Computed values

Crystal  Symmetry  Case  Theory  Remark  Result  measured
TiSiO4  I41/a  -  G0W0+BSE  -  binding energy of the lowest zero-momentum exciton 0.629 eV; lowest bright exciton energy 3.595 eV; index of refraction n at a wavelength of 589 nm accounting for electron-hole attraction 2.393  -
C2N2  Pbca  -2% biaxial strain in the (001) plane  r2SCAN+D3(BJ)  -  V/N 15.6 Å^3/atom  -
Rb2CaF2I2  I4/mmm  -  AK13  -  ε∞ (isotropic average) 2.566; mean long-wavelength refractive index 1.602; refractive index difference ne − no 0.031  -
LiLuNiGe  F-43m  -  PET-OMat-S (machine-learned potential)  -  vL (polycrystal) 4.350 km s⁻¹; transverse acoustic velocity vT in polycrystalline form 2.485 km s⁻¹; Debye temperature from elastic constants 334.1 K  -
Ti2Pd2GaSb  Ama2  -  PBEsol  -  V/N 18.2 Å^3/atom  -
NiPt2Al4  C2/m  -  r²SCAN  doubtful: it includes the strain energy of another functional's geometry  ΔEf -0.66 eV/atom  -
CoPt  Pnma  -  HSE06  -  bulk modulus B 168 GPa  -
W2MoS4Te2  Cm  +2% uniaxial strain along [010]  rev-vdW-DF2  -  V/N 20.6 Å^3/atom  -
InBi2S4  Pbam  -  HSE06  -  calculated band gap Eg 0.00 eV  -
B3 zinc monoxide  -  +3.38% shear strain between [110] and [001]  PBEsol  -  energy difference ΔE with respect to the unstrained lattice 2.704 meV atom⁻¹; shear stress σs 2.164 GPa  -
Zr2WAu  P4/mmm  -  vdW-DF3-opt2  -  ΔEf -0.29 eV/atom  -
TaW2Ti4Cu2  C2/m  -  MACE-MPA-0 (machine-learned potential)  -  ΔEf 0.04 eV/atom  -
Co5Te8  C2/m  -  PBEsol  doubtful  highest spin moment of any atom 0.687 μ_B  -
famatinite (Cu3SbS4)  -  -  r²SCAN  -  mean density of states in a window of roughly ±0.2 eV centred on EF 0.143 states/eV per atom  -
Fe2PbSi  P4/mmm  -  PBEsol  -  ΔEf 0.15 eV/atom  -
Mo5Ni2  C2/m  at 3 GPa  r²SCAN  -  calculated band gap Eg 0.00 eV  -
FeAu5  C2/m  -  PET-OMat-S (machine-learned potential)  without LO-TO splitting  highest optical phonon frequency at Γ 181 cm⁻¹  -
VPdN2  I-42d  -  PET-OMat-S (machine-learned potential)  -  bulk modulus B 173 GPa  -
IrAgS4  P2/m  -  PBEsol  -  V/N 18.1 Å^3/atom  -
Pb  I4/mmm  -  HSE12s  -  calculated band gap Eg 0.00 eV  Pb (phase not stated): band gap 0 eV (a metal, no gap)
GaAl5P4As2  Cm  -2% biaxial strain in the (001) plane  PET-OMAD-S+D3(BJ) (machine-learned potential)  -  energy difference ΔE with respect to the unstrained lattice 7.168 meV atom⁻¹; average in-plane normal stress (+ tensile, − compressive) -2.873 GPa  -
LaCuSTe  R-3m  -  PBEsol  -  electron effective mass 0.26 m0  -
Cu3Bi3Te5Se  Cm  -  PBEsol  without LO-TO splitting  highest optical phonon frequency at Γ 209 cm⁻¹  -
BaPbTa2Se6  P4/mmm  -  MACE-MPA-0 (machine-learned potential)  without LO-TO splitting  highest optical phonon frequency at Γ 240 cm⁻¹  -
Nb8Sn3AuC4  Imm2  -  HSE06  -  mean density of states in a window of roughly ±0.4 eV centred on EF 0.388 states/eV per atom  -
Eu2AgAuAs2  P-6m2  +2% uniaxial strain along [1-100]  PBEsol  -  mean density of states in a window of roughly ±0.2 eV centred on EF 1.415 states/eV per atom; spin polarisation in the vicinity of the Fermi level 96.51 %; highest spin moment of any atom 6.574 μ_B; energy difference ΔE with respect to the unstrained lattice 2.856 meV atom⁻¹; uniaxial stress (+ tensile, − compressive) 2.093 GPa  -
VMo4S4Se6  P3m1  -  LDA  -  mean density of states in a window of roughly ±0.4 eV centred on EF 0.507 states/eV per atom; highest spin moment of any atom 0.004 μ_B  -
Al2TaC2  Immm  -  PBEsol  -  bulk modulus B 186 GPa  -
La4ZnCdAs8  I-42m  +0.5% uniaxial strain along [100]  PBEsol  -  mean density of states in a window of roughly ±0.4 eV centred on EF 0.269 states/eV per atom; energy difference ΔE with respect to the unstrained lattice 0.240 meV atom⁻¹; uniaxial stress (+ tensile, − compressive) 0.641 GPa  -
La2FeIr4Pb3  P-4m2  -  r²SCAN  -  mean density of states in a window of roughly ±0.2 eV centred on EF 0.761 states/eV per atom; spin polarisation in the vicinity of the Fermi level -38.28 %; highest spin moment of any atom 3.278 μ_B  -
ordered Hf0.5Zr0.5O2  Cmmm  +2.25% shear strain between [100] and [001]  PBEsol  -  hole conductivity effective mass (directional harmonic mean) 1.952 m0; energy difference ΔE with respect to the unstrained lattice 2.052 meV atom⁻¹; shear stress σs 2.324 GPa  -
RbCr5S8  C2/m  +1.5% biaxial strain in the (001) plane, other dimensions held  HSE06  -  highest spin moment of any atom 3.106 μ_B  -